Simulation summary

According to transition-state theory on rev-vdW-DF2//r²SCAN+rVV10, the reaction H* + H* → H2(g) (recombinative desorption) at neighbouring atoms of two dimers in one row (Si-H and Sn-H) on Si(001)-(2×1)-H surface (A = 2.36 nm² per surface cell) (remark: r2SCAN+rVV10 missed its lab check on barriers) has a log₁₀ of the first-order rate constant for barrier crossing at 400 °C, in s⁻¹ of 3.6, a log₁₀ of the first-order rate constant for barrier crossing at 600 °C, in s⁻¹ of 5.9, a log₁₀ of the first-order rate constant for barrier crossing at 800 °C, in s⁻¹ of 7.4 and a log₁₀ of the first-order rate constant for barrier crossing at 1000 °C, in s⁻¹ of 8.4.